At the r2SCAN+rVV10 level, GaBi (gallium bismuthide) (space group P4/nmm) shows a bulk modulus of 32 GPa.
At the r2SCAN level, CaHfAu4 (space group P4/mmm) shows a bulk modulus of 113 GPa.
According to r2SCAN+rVV10, C26H14Cl2N2O4 (space group P-1) has a bulk modulus of 25 GPa.
At the r2SCAN level, AmCl3 (americium(III) chloride) (space group P63/m) shows a bulk modulus of 39 GPa.
At the r2SCAN level, La17Al4Si9N33 (space group F-43m) shows a bulk modulus of 146 GPa.
According to r2SCAN, Y3Rh4In (space group P4/mmm) has a bulk modulus of 127 GPa.
According to r2SCAN, TaPt12Al3 (space group P4/mmm) has a bulk modulus of 252 GPa.
At the r2SCAN level, SnB4S7 (space group Pmn21) shows a bulk modulus of 59 GPa.